Calculated properties

At the MACE-MPA-0 (machine-learned potential) level, rhombohedral PbGe9 (R3m) shows a formation energy per atom of 0.1 eV atom⁻¹. According to rev-vdW-DF2, rhombohedral CaCu (R-3m) has a formation energy per atom of -0.1 eV atom⁻¹.